rev-vdW-DF2 predicts that Cp adsorbed on Al/Co-terminated CoAl(110) (remark: this method missed its lab check) has an E_f (vs. CH4(g), H2(g)) of 4.64 eV.

DFT-HSE06 predicts that polar orthorhombic Hf0.5Zr0.5O2 (space group 29) with cation-site Ca at 9.38% and compensating O vacancies on 4.69% of the O sublattice (zero external stress, random alloy modelled by one Zr15Hf14Ca3O61 SQS) (remark: not checked against measurements; the polar phase is strongly distorted; a more distorted form of the stress-free polar phase is lower) has a theoretical band gap E_g (counting any defect levels) of 5.30 eV.